## SnGe4Te5 in Cm, neutral Ge antisite on the Te site (Ge_Te) (site 4 of 5), 30-atom cell, from the pure elements
GGA-PBEsol results
remark: doubtful
defect formation energy: 1.3 eV

## wurtzite indium antimonide, (11-20) facet, 9.4 Å film
GGA-PBEsol results
electron affinity: 3.9 eV
measured: InSb (zincblende, F-43m): electron affinity = 4.59 eV (298 K)